DFT results

Compound; Space group; expt.; Functional; Remark; Formation enthalpy [eV/atom]
Co2NF; R3m; -; DFT-r2SCAN; doubtful: it includes the strain energy of another functional's geometry; -0.60
orthorhombic ZrSi (zirconium monosilicide); Cmmm; ZrSi (phase not stated): formation enthalpy = -155 kJ/mol (298 K); DFT-r2SCAN; -; -0.56
hexagonal ordered InGa₀.₅Al₀.₅S₃; P6̄m2; -; DFT-PBE; -; -0.62
tetragonal CTiO₄; I4₁/amd; -; MACE-MPA-0 (machine-learned potential); -; -2.10
trigonal Ba₃SiSe; P3m1; -; DFT-PBE; -; -0.79
tetragonal ordered PbZr₀.₅Ti₀.₅O₃; P4/mmm; -; DFT-PBE; doubtful: it includes the strain energy of another functional's geometry; -2.35
Na6CTe; P-6m2; -; revTPSS; doubtful: it includes the strain energy of another functional's geometry; 0.14
SiGe5N8; Pm; -; PET-OMat-S (machine-learned potential); -; -0.27
InGa2AlO6; Cm; -; WC; doubtful: it includes the strain energy of another functional's geometry; -1.97
tetragonal ScAgZr₂O₆; I4̄2m; -; SevenNet-l3i5 (machine-learned potential); -; -2.68
trigonal ordered CuAl₀.₅Ga₀.₅O₂; P3̄1m; -; revPBE; doubtful: it includes the strain energy of another functional's geometry; -1.50
orthorhombic MnFeCoPt; Amm2; -; DFT-PBE; -; -0.09
trigonal ordered GaTe₀.₂₅Se₀.₂₅S₀.₅; P3m1; -; r²SCAN+D3(BJ); -; -0.64
monoclinic ordered PtS₀.₅SeTe₀.₅; Pm; -; LAK; doubtful: it includes the strain energy of another functional's geometry; -0.34
orthorhombic TaSi₃C₂Ge₂; Cmm2; -; DFT-PBE; -; 0.32
tetragonal ordered AlP₀.₈As₀.₂; I4̄; -; DFT-PBE; doubtful: it includes the strain energy of another functional's geometry; -0.60